{"formula": "bare WC(0001), ending in W", "case": "ordered monolayer of the amine C8H19N (R-NH2 → RNH2*, R = octyl), coverage 5.47 molecules nm⁻², 2 per surface cell", "xc": "rev-vdW-DF2", "number of gauche defects in the tails [per cell]": 0, "average number of bonds to the surface [per molecule]": 1, "average length of the bonds between the molecule's nitrogen and surface tungsten [angstrom]": 2.35}
{"formula": "bixbyite In2O3", "sg": "Ia-3", "case": "Ti on In's site next to a vacancy of In, on the In site with 6 O neighbours at a mean 2.18 Å and the In site with 6 O neighbours at a mean 2.19 Å, net spin 1 μB at charge -1 and 0 μB at charge -2, in a metastable form at charge -1", "xc": "r2SCAN", "remark": "one charge is never the lowest (negative U); such values missed their lab check", "reorganization energy in charge state -1, from the optimized geometry of charge state -2 [eV]": 0.41, "electron–phonon coupling strength (Huang–Rhys factor) in charge state -1, from the geometry of charge state -2": 12, "ħω_eff, charge state q = -1, along the -1/-2 configuration coordinate [meV]": 22, "reorganization energy in charge state -2, from the optimized geometry of charge state -1 [eV]": 0.81, "electron–phonon coupling strength (Huang–Rhys factor) in charge state -2, from the geometry of charge state -1": 22, "ħω_eff, charge state q = -2, along the -1/-2 configuration coordinate [meV]": 31}